First-principles data

As2CaNi2 [I4/mmm] was studied in r2SCAN, for the best-conducting or the mean polarisation, where its energy of the lowest plasmon for the best-conducting or the mean polarisation equals 2.81 eV.
tetragonal Mo5Si3 [I4/mcm] was studied in r2SCAN, for the best-conducting or the mean polarisation (remark: above a zero of ε1 at 0.50 eV that is too damped to count), where its energy of the lowest plasmon for the best-conducting or the mean polarisation equals 22.69 eV.
Within r2SCAN, for the best-conducting or the mean polarisation, C5Ta4Ti [I4/mmm] (remark: above a zero of ε1 at 2.36 eV that is too damped to count) is found to have an energy of the lowest plasmon for the best-conducting or the mean polarisation of 23.61 eV.
Within r2SCAN, for the best-conducting or the mean polarisation, Al3Ga2Pt3Si [P3m1] is found to have an energy of the lowest plasmon for the best-conducting or the mean polarisation of 17.25 eV.
ordered Ba0.5Sr0.5Si2 [P6/mmm] was studied in r2SCAN, for the best-conducting or the mean polarisation, where its energy of the lowest plasmon for the best-conducting or the mean polarisation equals 2.43 eV.
Within r2SCAN, for the best-conducting or the mean polarisation, PtCdSn [P4/nmm] is found to have an energy of the lowest plasmon for the best-conducting or the mean polarisation of 12.12 eV.
Within r2SCAN, for the best-conducting or the mean polarisation, BaSn [Pm-3m] is found to have an energy of the lowest plasmon for the best-conducting or the mean polarisation of 9.76 eV.
Within PBEsol, for the best-conducting or the mean polarisation, HfRe [Pm-3m] (wavelength: 800, thickness: 10) is found to have an energy of the lowest plasmon for the best-conducting or the mean polarisation of 15.23 eV.
ScPt [Cmcm] was studied in r2SCAN, for the best-conducting or the mean polarisation, where its energy of the lowest plasmon for the best-conducting or the mean polarisation equals 11.61 eV.
Within r2SCAN+D4, for the best-conducting or the mean polarisation, GeHfTe [P4/nmm] is found to have an energy of the lowest plasmon for the best-conducting or the mean polarisation of 19.36 eV.
Within r2SCAN+rVV10, for the best-conducting or the mean polarisation, BaHg2In6 [P4/mmm] is found to have an energy of the lowest plasmon for the best-conducting or the mean polarisation of 10.17 eV.
cubic Laves phase Al2Y was studied in r2SCAN, for the best-conducting or the mean polarisation, where its energy of the lowest plasmon for the best-conducting or the mean polarisation equals 14.54 eV.
Within PBEsol, for the best-conducting or the mean polarisation, Co2P2Sr [I4/mmm] (wavelength: 633, thickness: 10) (remark: above a zero of ε1 at 1.59 eV that is too damped to count) is found to have an energy of the lowest plasmon for the best-conducting or the mean polarisation of 15.91 eV.
Within r2SCAN, for the best-conducting or the mean polarisation, FeB-type NiY [Pnma] is found to have an energy of the lowest plasmon for the best-conducting or the mean polarisation of 8.36 eV.
BaCuGa3 [I4mm] was studied in r2SCAN, for the best-conducting or the mean polarisation, where its energy of the lowest plasmon for the best-conducting or the mean polarisation equals 11.89 eV.
PRaSbZn [P4/nmm] was studied in r2SCAN+rVV10, for the best-conducting or the mean polarisation, where its energy of the lowest plasmon for the best-conducting or the mean polarisation equals 11.56 eV.
Within r2SCAN, for the best-conducting or the mean polarisation, GaPdZr [P-62m] is found to have an energy of the lowest plasmon for the best-conducting or the mean polarisation of 14.96 eV.
Pd4SiP [P4/mmm] (wavelength: 532, thickness: 10) was studied in PBEsol, for the best-conducting or the mean polarisation, where its energy of the lowest plasmon for the best-conducting or the mean polarisation equals 19.94 eV.
Within r2SCAN, for the best-conducting or the mean polarisation, InSe2Zr [P-3m1] (remark: above a zero of ε1 at 1.32 eV that is too damped to count) is found to have an energy of the lowest plasmon for the best-conducting or the mean polarisation of 15.38 eV.
Within r2SCAN+rVV10, for the best-conducting or the mean polarisation, Hf2Sb3Te [Cm] is found to have an energy of the lowest plasmon for the best-conducting or the mean polarisation of 17.64 eV.
Within PBE, for the best-conducting or the mean polarisation, Cu4LiTh [F-43m] (wavelength: 633, thickness: 10) is found to have an energy of the lowest plasmon for the best-conducting or the mean polarisation of 10.23 eV.
Within r2SCAN+rVV10, for the best-conducting or the mean polarisation, Sb2TeY [P4/nmm] is found to have an energy of the lowest plasmon for the best-conducting or the mean polarisation of 16.25 eV.
AsC2Th3 [P-3m1] was studied in r2SCAN, for the best-conducting or the mean polarisation (remark: above a zero of ε1 at 0.81 eV that is too damped to count), where its energy of the lowest plasmon for the best-conducting or the mean polarisation equals 13.84 eV.
CuGaAl [F-43m] (wavelength: 350, thickness: 10) was studied in r2SCAN, for the best-conducting or the mean polarisation (remark: above a zero of ε1 at 1.96 eV that is too damped to count), where its energy of the lowest plasmon for the best-conducting or the mean polarisation equals 15.08 eV.